Calculated properties

orthorhombic Pb₂HfTiO₆ (space group No. 44) | r2SCAN meta-GGA | formation energy: -2.57 eV/atom
rhombohedral Hg₂Zn₃S₂Te₃ (space group No. 160) | r2SCAN meta-GGA | formation energy: -0.46 eV/atom
rhombohedral Hg₃ZnSe₂Te₂ (space group No. 160) | r2SCAN meta-GGA | formation energy: -0.30 eV/atom
Ti2MoWGe4Si4 (space group C222) | HSE06 hybrid DFT | formation energy: -0.31 eV/atom
Pb2ZnSnTe4 (space group R-3m) | DFT-LDA | formation energy: -0.26 eV/atom
triclinic Hf₂ZrTaSe₂Te₆ (space group No. 1) | optB88-vdW | formation energy: -0.86 eV/atom
rhombohedral ScKTe₂ (space group No. 160) | HSE06 hybrid DFT | formation energy: -1.36 eV/atom
Ca2ScTaO6 (space group Fm-3m) | r2SCAN meta-GGA | formation energy: -3.36 eV/atom
triclinic SrAg₂SiS₃Se (space group No. 1) | DFT (PBEsol) | formation energy: -0.85 eV/atom
trigonal RbHgInF₆ (space group No. 149) | DFT (PBEsol) | formation energy: -2.23 eV/atom
hexagonal Hg₃S₂Se (space group No. 186) | r2SCAN meta-GGA | formation energy: -0.23 eV/atom
orthorhombic Co₄HfTiSi₄ (space group No. 65) | DFT (PBEsol) | formation energy: -0.76 eV/atom
cubic MgScPtCu (space group No. 216) | r2SCAN-L | formation energy: -0.68 eV/atom
Ga2Sb2SeSTe4 (space group P2/m) | rVV10 | formation energy: -0.19 eV/atom
NbVCN (space group P-6m2) | HSE06 hybrid DFT (remark: doubtful: it includes the strain energy of another functional's geometry) | formation energy: -0.67 eV/atom
trigonal Ti₂SSeTe₂ (space group No. 156) | rVV10 | formation energy: -0.96 eV/atom
tetragonal SrMn₂Sn₂ (space group No. 139) | SCAN+rVV10 | formation energy: -0.43 eV/atom
tetragonal Ba₂LuO₃Br (space group No. 129) | GAM (remark: doubtful: it includes the strain energy of another functional's geometry) | formation energy: -2.57 eV/atom
orthorhombic Cs₂H₄AsP (space group No. 44) | DFT (PBEsol) | formation energy: -0.28 eV/atom
orthorhombic TiMoPt₂Al₄ (space group No. 47) | AM05 | formation energy: -0.59 eV/atom
TaGeSi (space group Cmmm) | HSE06 hybrid DFT | formation energy: -0.32 eV/atom
trigonal Bi₃Sb₂Se (space group No. 164) | HSE06 hybrid DFT (remark: doubtful: it includes the strain energy of another functional's geometry) | formation energy: -0.01 eV/atom
monoclinic Au₂SnCuIn₂ (space group No. 5) | r2SCAN-L (remark: doubtful: it includes the strain energy of another functional's geometry) | formation energy: 0.01 eV/atom
tetragonal YInSc₂Te₂ (space group No. 99) | r2SCAN+rVV10 (remark: doubtful: it includes the strain energy of another functional's geometry) | formation energy: -0.70 eV/atom